First-principles data

Calculations on [Fe(H₃SiO₄)₂(H₂O)₄]⁰(aq) (octahedral, quintet, ligand bound by 2 O, protonated at O ×6; ligand, in any protonation state: silicate) with B3LYP-D4/C-PCM with 12 explicit outer waters yield an average Fe–O(ligand) bond length of 2.111 Å, a mean Fe–O(aqua) distance of 2.216 Å, a number of H-bonds donated by the solute to the outer waters of 8 and a no. of H-bonds accepted from outer H₂O of 7.